Calculated properties

Ru2Ir (space group Cm) was studied in r2SCAN, where its colour CIELAB (L*) equals 87, its colour CIELAB (a*) equals -2, its colour CIELAB (b*) equals -2 and its colour CIELAB (C*) equals 3.